We ran RPBE-D3//r²SCAN+rVV10 on SiMe4 adsorbed on hydroxylated monoclinic HfO2(-111), with 2.3 terminal OH and 2.3 bridging OH per nm² (coverage 0.76 per nm², intact) (remark: not checked against measurements) and found that its adsorption energy (negative if bound) is -0.57 eV.
When acetic acid adsorbed on amorphous SiO2 with 2.1 OSiMe3 and 2.1 OH per nm² (coverage 0.69 per nm², intact) is calculated with r²SCAN+rVV10 (remark: not checked against measurements; one small patch, and a learned potential made the glass; the surface is metastable, as it has a lower form; at best metastable, as a reacted form is lower in r2SCAN+rVV10), the adsorption energy (negative if bound) is -0.78 eV.
When BMe3 adsorbed on bare α-Al2O3(0001) (coverage 0.73 per nm², intact) is calculated with ωB97M-V//r²SCAN+rVV10 (remark: not checked against measurements), the adsorption energy (negative if bound) is -0.94 eV.
We ran RPA+rSE@PBEsol//r²SCAN+rVV10 on HF adsorbed on silicon (100)-(2×1) terminated with one H per dimer atom (coverage 0.85 per nm², intact) (remark: not checked against measurements) and found that its adsorption energy (negative if bound) is -0.21 eV.
We ran r²SCAN+rVV10//rev-vdW-DF2 on BH2Cl adsorbed on Mo(321) (remark: the same calculation in rev-vdW-DF2 missed its lab check; some starts fell apart, so it may be short-lived) and found that its adsorption energy (negative if bound) is -2.96 eV and its formation energy (against BH3(g), HCl(g) and H2(g)) is -3.91 eV.